DFT results

Li2PdSn (F-43m), spin-orbit: if heavy | the Boltzmann equation for a metal (on r²SCAN's electron-phonon coupling, with PBEsol's spin-orbit correction) | phonon-limited resistivity at 300 K: 8.51 μΩ cm | phonon-limited resistivity at 300 K along the best direction in r2SCAN, with any correction for spin-orbit coupling: 8.51 μΩ cm | ratio of the highest to the lowest resistivity by direction in r2SCAN, with any correction for spin-orbit coupling: 1.00 | mean free path of electrons at 300 K in r2SCAN, with any correction for spin-orbit coupling: 11.3 nm | Drude lifetime of the electrons at 300 K in r2SCAN, with any correction for spin-orbit coupling: 10.9 fs | resistivity at 300 K of a square wire 8 nm wide in r2SCAN, with any correction for spin-orbit coupling: 19.9 μΩ cm
MoAs (molybdenum monoarsenide) (P-6m2), spin-orbit: if heavy | phonons alone in r²SCAN, at 300 K | phonon-limited resistivity at 300 K: 14.51 μΩ cm | mean free path of electrons at 300 K in r2SCAN, with any correction for spin-orbit coupling: 9.3 nm
Ni3Si2 (P21/m), spin-orbit: if heavy | phonons alone in r²SCAN, at 300 K | phonon-limited resistivity at 300 K: 15.96 μΩ cm | mean free path of electrons at 300 K in r2SCAN, with any correction for spin-orbit coupling: 7.7 nm [experiment: Ni3Si2 (Cmc21): resistivity 79 μΩ cm (298 K)]
NiCuBe2 (Fm-3m), spin-orbit: if heavy | phonons alone in r²SCAN, at 300 K | phonon-limited resistivity at 300 K: 5.26 μΩ cm | mean free path of electrons at 300 K in r2SCAN, with any correction for spin-orbit coupling: 12.1 nm
LiTi3N4 (C2/m), spin-orbit: if heavy | phonons alone in r²SCAN, at 300 K | phonon-limited resistivity at 300 K: 30.38 μΩ cm | mean free path of electrons at 300 K in r2SCAN, with any correction for spin-orbit coupling: 6.9 nm
MgHf3B8 (P6/mmm), spin-orbit: if heavy | the Boltzmann equation for a metal (on r²SCAN's electron-phonon coupling, with PBEsol's spin-orbit correction) | phonon-limited resistivity at 300 K: 22.17 μΩ cm | phonon-limited resistivity at 300 K along the best direction in r2SCAN, with any correction for spin-orbit coupling: 20.20 μΩ cm | ratio of the highest to the lowest resistivity by direction in r2SCAN, with any correction for spin-orbit coupling: 1.15 | mean free path of electrons at 300 K in r2SCAN, with any correction for spin-orbit coupling: 17.0 nm | Drude lifetime of the electrons at 300 K in r2SCAN, with any correction for spin-orbit coupling: 26.0 fs | resistivity at 300 K of a square wire 8 nm wide in r2SCAN, with any correction for spin-orbit coupling: 51.5 μΩ cm
CoNi6Zn (Fm-3m) | phonons alone in PBEsol, with the spins held in order, at 300 K | phonon-limited resistivity at 300 K: 3.77 μΩ cm | phonon-limited mean free path of electrons at 300 K: 36.7 nm
MnFeNi6 (P4/mmm) | phonons alone in PBEsol, with the spins held in order, at 300 K | phonon-limited resistivity at 300 K: 3.04 μΩ cm | phonon-limited mean free path of electrons at 300 K: 45.0 nm
LiTi6C5O2 (R-3m), spin-orbit: if heavy | phonons alone in r²SCAN, at 300 K | phonon-limited resistivity at 300 K: 32.48 μΩ cm | mean free path of electrons at 300 K in r2SCAN, with any correction for spin-orbit coupling: 10.0 nm
Ta2ZnAl5 (P4/mmm), spin-orbit: if heavy | the Boltzmann equation for a metal (on r²SCAN's electron-phonon coupling, with PBEsol's spin-orbit correction) | phonon-limited resistivity at 300 K: 26.97 μΩ cm | phonon-limited resistivity at 300 K along the best direction in r2SCAN, with any correction for spin-orbit coupling: 22.46 μΩ cm | ratio of the highest to the lowest resistivity by direction in r2SCAN, with any correction for spin-orbit coupling: 2.01 | mean free path of electrons at 300 K in r2SCAN, with any correction for spin-orbit coupling: 11.2 nm | Drude lifetime of the electrons at 300 K in r2SCAN, with any correction for spin-orbit coupling: 25.3 fs | resistivity at 300 K of a square wire 8 nm wide in r2SCAN, with any correction for spin-orbit coupling: 54.6 μΩ cm
TiBeSi (P63/mmc), spin-orbit: if heavy | phonons alone in r²SCAN, at 300 K | phonon-limited resistivity at 300 K: 13.15 μΩ cm | mean free path of electrons at 300 K in r2SCAN, with any correction for spin-orbit coupling: 16.5 nm
ordered Hf0.5Zr0.5As (R-3m), spin-orbit: if heavy | the Boltzmann equation for a metal (on r²SCAN's electron-phonon coupling, with PBEsol's spin-orbit correction) | phonon-limited resistivity at 300 K: 45.26 μΩ cm | phonon-limited resistivity at 300 K along the best direction in r2SCAN, with any correction for spin-orbit coupling: 44.71 μΩ cm | ratio of the highest to the lowest resistivity by direction in r2SCAN, with any correction for spin-orbit coupling: 1.04 | mean free path of electrons at 300 K in r2SCAN, with any correction for spin-orbit coupling: 2.5 nm | Drude lifetime of the electrons at 300 K in r2SCAN, with any correction for spin-orbit coupling: 3.2 fs | resistivity at 300 K of a square wire 8 nm wide in r2SCAN, with any correction for spin-orbit coupling: 58.1 μΩ cm